| Crystal | Symmetry | Case | Method | Electron affinity [eV] |
|---|---|---|---|---|
| BaAg₂TiSe₄(001) surface | I222, orthorhombic | 12.6 Å thick film | PBEsol | 4.35 |